With HSE06, we obtain for CdP4O11 (space group P-1) a calculated direct gap Eg^dir of 6.49 eV.
With r2SCAN, we obtain for the MoZn7 (110) surface (space group Fm-3m) a work function of 4.27 eV.
Calculations on Tl3Ca4O9 (space group C2/m) with r2SCAN yield a volume of 13.9 Å^3/atom.
With AMSET (on HSE06's bands), we obtain for Ag5Hg4P8Cl5 (space group C2/m) an electron mobility in the photodiode of 25.8 cm²/(V s) and a μp in the photodiode of 5.9 cm²/(V s).
With r2SCAN, from the optical spectrum, we obtain for Sr3CrS5 (space group P6_3/mcm) a conduction-electron plasma energy of 2.79 eV.
With r2SCAN, we obtain for the BaCdO2 (101) surface (space group Pnma) an ionization potential (IP) of 3.09 eV.
With HSE06, we obtain for Zn8Te7S (space group F-43m) a volume of 27.8 Å^3/atom.
With r2SCAN, we obtain for Lu2ZrO5 (space group C2/c) a magnetic moment per atom of 0.00 Bohr magnetons per atom.